Simulation summary

At the PET-OMat-S (machine-learned potential) level, NbCd3 (space group Pm-3m) shows an arithmetic mean of the Voigt and Reuss shear moduli of 56.16 GPa, a Hill-averaged Young's modulus of 143.3 GPa, a single-crystal elastic constant C11 of 151.6 GPa, a single-crystal elastic constant C12 of 84.20 GPa, a single-crystal elastic constant C44 of 79.09 GPa and a Hill-averaged Poisson ratio of 0.276.
According to PBEsol, Pb4SeS3 (space group Pm-3m) has a formation energy per atom of -0.54 eV atom⁻¹.
At the rev-vdW-DF2 level, SnGeSTe (space group R3m) (remark: without LO-TO splitting) shows a highest-frequency Γ mode without LO–TO splitting of 196 cm⁻¹.
According to MEAM (force field), Fe2Co3Ni2 (space group I4mm) ([110] axis strained uniaxially by +3.6%) has an E(ε) − E(0) of 6.090 meV per atom and an axial stress under uniaxial loading (tensile positive) of 4.958 GPa.
At the PBEsol level, GeSc2Te4 (space group Cmme) shows a ρ_calc of 5.745 g cm⁻³, an average nearest-neighbour interatomic distance of 2.883 Å, a lattice parameter a of 8.146 Å, a length of lattice vector b of 11.50 Å and a lattice constant c of 8.302 Å.
According to PBE, Pd4Ni3Cu6Ga (space group R3) has a lattice parameter a of 11.10 Å and a lattice constant c of 5.129 Å.
At the GW (G₀W₀@PBE) level, ordered Sc0.5In0.5N (space group R-3m) (+2% (0001) biaxial strain, out-of-plane dimension fixed) shows a theoretical electronic band gap of 2.32 eV.
According to vdW-DF-cx, AlCu (space group P4/mmm) (+2.25% (001) biaxial strain, out-of-plane dimension fixed) has a density of states within about 0.2 eV of the Fermi energy of 0.328 states/eV per atom, a mean Fermi velocity ⟨vF⟩ of 9.698 10⁵ m/s and an average in-plane stress (σxx + σyy)/2 (tensile > 0) of 5.219 GPa.